With r2SCAN+rVV10, we obtain for HCl on 2×1-reconstructed Si0.5Ge0.5(100) with both atoms of each dimer capped by one Cl (associative (non-dissociative) adsorption at 0.82 nm⁻²) (remark: one random arrangement of the alloy) a deformation energy of the substrate of 0.00 eV, an E_def(adsorbate) of 0.00 eV, an adsorbate-slab interaction energy, excluding deformation energies of -0.17 eV, a dispersion component of the adsorption energy from the nonlocal correlation functional of -0.08 eV, a ΔZPE_ads of 0.03 eV and a highest-frequency harmonic mode of the adsorbate of 2885 cm⁻¹.

With HISS, we obtain for a nearest-neighbor V_{N}–In_{Ga} pair in wurtzite GaN [P6_3mc] (total magnetic moment 0 μB for q = +1 and 1 μB for q = 0) (remark: such values missed their lab check) a vertical photoionisation energy for electron release from charge state 0 of 1.27 eV and a vertical emission energy for radiative capture of a hole by the defect in charge state 0 of 2.79 eV.

Calculations on the gas-phase dissociation SnMe2Et → SnMe2 + C2H5 with CCSD(T)//ωB97X-D3(BJ) (remark: not checked against measurements) yield a dissociation energy at 0 K of 1.49 eV.

Calculations on an O atom (bonded to 1 In, 1 Ga and 1 Zn at 1.92 to 2.17 Å) in a-InGaZnO4 at a low density of 5.24 g/cm³ (quenched sample no. 2, free of defects) with r2SCAN with semicore states (remark: such values missed their lab check; a learned potential made the glass) yield an oxygen-17 quadrupolar coupling C_Q of 3.71 MHz.

With r2SCAN+rVV10, we obtain for the etch step *Cu + *Cl → CuCl(g) (the Cu is an adatom, and takes Cl from the terrace) on Cu(100) with 1.0 Cl per nm² on its terrace (1.01 nm² cell) a net Bader charge on the reacting Cl atom at the saddle point of -0.59 e.

With ωB97M-V//PBE0-D3(BJ), we obtain for the gas-phase reaction TaCl4(NiPr2) → TaHCl4 + iPrN=CMe2 (remark: not checked against measurements; the saddle lies below the separated products) a one-step activation enthalpy at 298 K of 177.1 kJ/mol, a Δ‡G (one step, 298 K, 1 bar) of 180 kJ/mol, a Δ‡G (one step, 500 K, 1 bar) of 181 kJ/mol and a Δ‡G (one step, 700 K, 1 bar) of 182 kJ/mol.

Calculations on Si (Fd-3m) with Te on 1.56% of the Si sites (7.7×10²⁰ cm⁻³) (periodic array of neutral dopants, at the undoped r2SCAN lattice, no spin-orbit coupling) with TASK on r2SCAN geometries (remark: not checked against measurements) yield an rms electron–defect scattering matrix element of the dopant multiplied by supercell volume Ω, for q = 0.58 Å⁻¹ at 0.04 eV from the conduction band edge of 37 eV Å³.

Calculations on the complex formation equilibrium [Al(H2O)6]³⁺ + C4H2O4²⁻ ⇄ [Al(C4H2O4)(H2O)4]⁺ + 2 H2O in aqueous medium (ligand, in any protonation state: maleate) with LC-ωPBE-D3(BJ)/SMD//B3LYP-D4 with no outer waters (remark: the same calculation in ωB97M-V/SMD missed its lab check; the method's mean absolute error on like measurements is 8.8 log units) yield a common logarithm of the equilibrium binding constant at 25 °C of 21.9.

With LDA, we obtain for a stack of MoSe2, WSe2 and WSe2 (bottom to top) in AbA BcB CaC stacking (stacking written from the bottom layer up, anion sites capitalized, lattice mismatch fully accommodated by strain) (remark: not checked against measurements) a VBM energy with the top-side vacuum level set to zero of -5.184 eV and an E_C − E_vac,top of -4.200 eV.

Calculations on dissociative electron ionisation of an isolated MnI(CO) molecule into Mn(CO)⁺, atomic iodine and 2 outgoing electrons with B2GP-PLYP-D3(BJ)//ωB97X-D3(BJ) (remark: not checked against measurements; spin-contaminated) yield a minimum energy thermochemically required for the reaction at 0 K of 9.33 eV.

Calculations on one impact of a neutral 50 eV Ar atom on rearranged form of amorphous SiO2 with F (incident along the normal, aimed at a point 0.1 Å from the middle of the widest gap between the top atoms, on a line that passes 1.84 Å from F 0.5 Å below the top and 1.56 Å from O 1.2 Å below the top, slab at 0 K) with r2SCAN molecular dynamics (remark: not checked against measurements; a longer run might end differently; one trajectory, not a mean; a learned potential made the glass) yield a relaxed depth of the Ar that stays (below the host's highest atom, negative above it) of 5.8 Å, a distance from the Ar that stays to the nearest O atom (after relaxing) of 2.45 Å and a number of the slab's bonds left broken (between the atoms that remain, after relaxing) of 0.00.

With LAK on r2SCAN geometries, we obtain for an O atom (bonded to 1 In and 3 Ga at 1.91 to 2.25 Å) in amorphous oxide with a metal composition of In:Ga:Zn = 4:2:3 (quenched sample no. 6, free of defects) (remark: such values missed their lab check; a learned potential made the glass) an oxygen-17 quadrupolar coupling C_Q of 2.48 MHz.

With BEEF-vdW on rescaled rev-vdW-DF2 geometries, we obtain for a single Zn_Al defect in the first atomic layer of IrAl(110) (Al/Ir termination) (remark: the same calculation in rev-vdW-DF2 missed its lab check on pure metals) a substitutional energy of Zn at the Al site (μ_Zn and μ_Al from the pure solids) of 1.02 eV and a segregation energy E_seg with respect to the same type of site at a depth of 4.4 Å (negative if this site is favoured) of -0.31 eV.

With LDA, we obtain for the perovskite compound PbTiO3 ((001) epitaxial film at a biaxial misfit strain of -1%, P4mm phase, pseudocubic axes chosen so that a ≤ b) (remark: not checked against measurements; functionals give different space groups; the cell is polar, so this may be a frozen ferroelectric's response) an ionic contribution to the polarization based on formal charges of 47.2 μC/cm2.

With r2SCAN+rVV10, we obtain for the band of the Ge-H stretch of GeH bonded to Ge and two Si (2 modes per cell) at the reacting site after the step H* + H* → H2(g) (with one atom from each of two neighbouring top atoms that aren't dimerised (GeH-H and GeH-H); each site atom also has an outer H) on Si(001)-(2×1):H surface (A_cell = 2.4 nm²) (remark: the product may have lower forms) an average bond length for the stretching mode of 1.538 Å and a Cartesian harmonic force constant k coupling the two atoms along their bond of 15.2 eV/Å².

With PBEsol on rescaled r2SCAN geometries, we obtain for a free-standing (100) nanofilm (thickness 1.16 nm) of cubic Ir [Fm-3m] (thickness: 6 atomic layers, adsorbate: F (ordered, top side only), coverage: 6.7 atoms/nm²) a N(E_F) per atom of the conductor of 0.911 states/(eV atom).

Calculations on subsurface interstitial P under the Si-terminated tetragonal MoSi2(112) surface (1.2 P atoms/nm², most stable site up to 2.15 Å deep) with rev-vdW-DF2 (remark: a host atom moved far off its site; metastable, as a structure with a displaced host atom lies over 1 eV lower) yield a perpendicular height of phosphorus measured from the outermost atoms of the clean surface of -1.85 Å, a shortest P–Si distance of 2.20 Å, a shortest P–Mo distance of 2.25 Å and a Bader charge of the phosphorus atom of -1.35 e.

With LDA, we obtain for a 5-layer stack of WS2 in AbA BcB CbC BcB CbC stacking (stacking listed bottom to top, anions in uppercase) (remark: not checked against measurements) an avg. ESP at layer 2 atoms minus avg. ESP at layer 1 atoms (bottom-up numbering) of -66.3 mV, an avg. ESP at layer 3 atoms minus avg. ESP at layer 2 atoms (bottom-up numbering) of -1.1 mV, an avg. ESP at layer 4 atoms minus avg. ESP at layer 3 atoms (bottom-up numbering) of 0.0 mV and an avg. ESP at layer 5 atoms minus avg. ESP at layer 4 atoms (bottom-up numbering) of -11.8 mV.

With r2SCAN with HSE06 band edges, we obtain for the point defect Ag_{i} in sinoite (Si2ON2) (remark: a lower state may be missing; the carriers may be the host's own; a further charge may be stable) an upper limit of the stable charge-state range of 1 e and a lowest thermodynamically stable charge state of -1 e.

Calculations on an O atom (bonded to 4 In at 2.08 to 2.26 Å) in non-crystalline In2O3 (quenched sample no. 1, free of defects) with r2SCAN with semicore states (remark: such values missed their lab check; a learned potential made the glass) yield an oxygen-17 quadrupolar coupling C_Q of 2.00 MHz.

Calculations on a single W atom adsorbed on Mo(110) (unreacted on the surface) with r2SCAN+rVV10 (remark: this method missed its lab check) yield an adsorption energy relative to the isolated gas-phase atom (positive = exothermic) of 6.50 eV.

With rev-vdW-DF2, we obtain for surface-bound Ni(CH3N(CH2)CH2CH2N(CH3)CH3)Cl2 on NiAl(110) with mixed aluminum–nickel termination (remark: some starts fell apart, so it may be short-lived) a nearest-neighbour Ni_ads–Al_surf distance of 2.27 Å, a shortest bond between an Ni atom of the adsorbate and an Ni atom of the surface of 2.50 Å, a nearest-neighbour C_ads–Ni_surf distance of 2.06 Å, a nearest-neighbour C_ads–Al_surf distance of 2.36 Å, a nearest-neighbour N_ads–Al_surf distance of 2.12 Å and a nearest-neighbour Cl_ads–Ni_surf distance of 2.40 Å.

Calculations on the reaction Ti(NMe2)4 → C8H23N4Ti* + H* (by C-H scission; Ti(NMe2)4 = tetrakis(dimethylamido)titanium) at a full inhibitor layer of bis(dimethylamino)dimethylsilane (bound by SiMe2(NMe2)2 → SiC6H17N2* + ½ H2; 1.9 per nm²), less one molecule per cell, on bare Ru(0001) (1.57 nm² cell, gas at 10 Pa) with transition-state theory on optB88-vdW//r2SCAN+rVV10 (remark: not checked against measurements; assumes that the H is carried off; with estimated vibrations) yield a log10 of net reaction events per site per second at 150 °C, disregarding competing reactions of 1.8, a log10 of net reaction events per site per second at 250 °C, disregarding competing reactions of 0.4 and a log10 of net reaction events per site per second at 350 °C, disregarding competing reactions of -0.8.

Calculations on an isolated pair of neutral Si and Au atoms (lowest electronic state found, relative to the separate atoms) with scalar-relativistic Hartree-Fock (remark: not checked against measurements) yield an interatomic potential at 1.2 Å of 50.63 eV, an interatomic potential at 1.3 Å of 32.08 eV, an interatomic potential at 1.4 Å of 20.25 eV, an interatomic potential at 1.5 Å of 12.45 eV, an interatomic potential at 1.6 Å of 7.363 eV and an interatomic potential at 1.8 Å of 1.898 eV.